DFT results

When scandium trialuminide (Pm-3m) (AuCu₃-type structure, shear strain on (001) in [100], with all other stresses allowed to relax) is calculated with r2SCAN (remark: past the first instability in r2SCAN), the Al–Al distance for the most elongated Al–Al neighbor pair under 24.5% shear strain is 3.403 Å, the Al–Al distance for the most elongated Al–Al neighbor pair under 28% shear strain is 3.493 Å and the Al–Al distance for the most elongated Al–Al neighbor pair under 29.8% shear strain is 3.543 Å.